DFT results

crystal, space group, system, functional, remark, result
anatase TiO₂, -, nitrogen substitutional on oxygen neighboring a nitrogen substitutional on oxygen (NO–NO), HSE06, a level of N_O–N_O may be missing, complex binding energy (energy released on pairing) for N_O′ + N_O••••• → (N_O–N_O)•••• 4.12 eV; complex binding energy (energy released on pairing) for N_O′ + N_O′ → (N_O–N_O)′′ -0.07 eV
LaY₇O₁₂, I2₁2₁2₁, "(101) face, LaO₂ termination above Y₂O₂ and, on the other side, O termination above YO, Y₂O₂, YO, O and Y", r2SCAN, -, averaged surface energy E_surf 1.21 J/m2; E − E_VBM of occupied surface states 0.21 eV; lowest empty surface level below the bottom of the conduction band 0.77 eV; average isotropic surface stress (positive = tensile) 0.6 N/m
Bi₆MgO₈(SO₄)₂, C2, "(100) face, O termination above O, from the bulk band edges", r2SCAN, -, ionization potential 6.02 eV
Ba₂MnZn₂As₂O₂, I4/mmm, "(101) face, a half-occupied layer of MnO termination above As", r2SCAN, -, outward displacement of the outermost Mn atoms relative to the slab centre -0.25 angstrom; outward displacement of the outermost O atoms relative to the slab centre -0.22 angstrom
Hf0.25Sc0.75B2, P6/mmm, random alloy, r2SCAN, -, alloy mixing energy E_mix -5.6 meV per atom; ΔH_mix/[x(1 − x)] -0.089 eV per shared site; ρ_calc 5.54 g/cc; excess volume over the linear Vegard interpolation between end members -0.1 %
Ag₂HgGeTe₄, I4̄, "(110) face, AgGeTe₂ termination above Te and, on the other side, Te termination above AgHg", r2SCAN+rVV10, -, averaged surface energy E_surf 0.41 J/m2; average isotropic surface stress (positive = tensile) 0.8 N/m
BaAg₂GeSe₄, I222, "nitrogen substitutional on selenium (NSe), in the growth limit that most favours this defect", r2SCAN+rVV10 with HSE06 band edges, -, defect formation energy at mid-gap 2.65 eV
KHg2F6, C2/m, -, r2SCAN+rVV10, -, bulk interlayer spacing 5.38 angstrom; shortest distance between atoms in adjacent layers 2.47 angstrom